Computed values

When zinc-blende GeC in F-43m (-0.75% biaxial strain in the (110) plane) is calculated with HSE06@PBE, the calculated bandgap is 2.33 eV.

We ran RPBE on CoFe in Imma and found that its calculated bandgap is 0.00 eV. When CoFe (phase not stated) is measured, the band gap is 0 eV (metallic, no gap).